* Ni2Ga3 (P-3m1), (0001) surface, 4.9 Å film: GGA-PBEsol electronic density of states near the Fermi level (within about 0.2 eV) 0.558 states/eV per atom